Computed values

crystal; space group; method; result
Bi1 O4 P1; Cmcm; DFT-PBEsol; harmonic average of the effective mass of holes over crystal directions 0.717 m₀
Co1 Ge2 Ni3 Si2; Pm; PET-OMat-S (machine-learned potential); ΔH_f -0.38 eV atom⁻¹